We ran DFT (LDA) on the Au3Ag7(1 1 0) surface (#12) (7.8 Å thin film) and found that its density of states within about 0.2 eV of the Fermi level is 0.303 states/eV per atom.
We ran DFT-r2SCAN on a 2D form of CuV2F12 and found that its electron affinity is 7.1 eV.
We ran HISS on BaPd3Ge (#74) and found that its density of states within about 0.4 eV of the Fermi level is 0.345 states/eV per atom.
When Nb7AlB6 (#2) (near configuration) is calculated with DFT-PBEsol, the density of states within about 0.4 eV of the Fermi level is 0.267 states/eV per atom and the interaction energy of the pair (negative for attraction) is -0.149 eV.
We ran r²SCAN+D3(BJ)-ATM on a neutral missing Ga atom (site 3 of 6) in InGa6P5As2 (#160) (42-atom cell, chemical potentials of the pure elements) (remark: doubtful) and found that its formation energy is 2.3 eV.
When a (010)-oriented slab of La3In2 (approx. thickness 7 Å, Ga instead of the outermost In) is calculated with DFT-HSE06, the calculated band gap is 0.0 eV.
When a (11-20)-oriented slab of MgHfAs2 (slab thickness of about 8 Å, indexed in the ordered cell, As atoms nearest the surface replaced with Sb) is calculated with DFT-PBEsol, the mean distance to the nearest neighbour is 2.679 Å, the height between the outermost atoms is 6.955 Å and the distance from a replaced site to the nearest atom of the rest of the film is 2.796 Å.
We ran DFT-r2SCAN on Re substituting for Nb in A15 Nb3Ge (1 out of 24) and found that its lattice constant a is 5.132 Å, its mean distance from the doped site to its 14 nearest neighbours is 2.957 Å and its change in volume per atom is -0.869 %.
When neutral He at an interstitial site in PdAg2GaF6 (#2) (30-atom cell, chemical potentials of the pure elements) is calculated with DFT-r2SCAN, the formation energy is 0.7 eV.
When the HfTiN2(0 0 1) surface (#141) (6.5 Å thin film) is calculated with r²SCAN+rVV10, the calculated band gap is 0.0 eV.
When the Ti6Sn2O(1 1 1) surface (#225) (9.5 Å thin film) is calculated with DFT (LDA) (remark: doubtful: it includes the strain energy of another functional's geometry), the surface energy is 2.0 J/m².
We ran DFT-PBEsol on the (10-10) surface of Rb2LiTiCl6 (P-3m1) (18.1 Å film) and found that its surface energy is 0.1 J/m².
When CdGaBiTe (#8) is calculated with DFT-HSE06, the volume is 34 Å³ per atom.
We ran DFT-r2SCAN on BaSrIn2Al2Te8 (#89) and found that its hole mass (harmonic mean over directions) is 0.672 m_e and its energy of mixing from BaInAlTe4 and SrInAlTe4 in the P4/nbm structure is 0.868 meV/atom.
We ran DFT-PBEsol on the (001) surface of Al (P4132) (6.9 Å film) and found that its density of states within about 0.2 eV of the Fermi level is 0.527 states/eV per atom.
When HfTiCu (#107) is calculated with PET-OMat-S (machine-learned potential), the formation energy is -0.1 eV per atom.
When a sheet of In2HfSe3 (P21/m) (2 layers) is calculated with N12, the hole mass (harmonic mean over directions) is 0.504 m_e.
When HfFe4Ge6 (#121) is calculated with DFT (LDA), the calculated smallest direct gap is 0.383 eV.
We ran r²SCAN+SOC on the (010) surface of Mg2ZrIr3 (Cmmm) (6.7 Å film) (remark: doubtful) and found that its density of states within about 0.2 eV of the Fermi level is 0.684 states/eV per atom.
When Pd2CoCuIn8 (#139) is calculated with PET-OMat-S (machine-learned potential), the shear modulus (Hill average) is 23.31 GPa, the Young's modulus (Hill average) is 62.94 GPa, the highest zone-centre vibration of the computed cell is 183.1 cm⁻¹, the energy of mixing from PdCoIn4 and PdCuIn4 in the P4/mmm structure is 0.619 meV/atom, the Poisson's ratio (Hill average) is 0.350 and the longitudinal speed of sound in a polycrystal is 3.548 km/s.
When Li4Nb4SO7 (Cm) is calculated with DFT-PBEsol, the electron effective mass is 2.05 electron masses.
When the Cd4ZnSTe4(1 0 0) surface (#44) (4.4 Å thin film) is calculated with vdW-DF3-opt1 (remark: doubtful: it includes the strain energy of another functional's geometry), the surface energy is 0.3 J/m².
When anti-CdI2-type Ta2C is calculated with DFT-HSE06, the density of states within about 0.4 eV of the Fermi level is 0.207 states/eV per atom.
When Sc substituting for W (next to 2 S and 4 Se) in W3ReSSe7 (P1) (1 in 6) is calculated with optB88-vdW (remark: doubtful: it includes the strain energy of another functional's geometry), the substitution energy is -1.3 eV.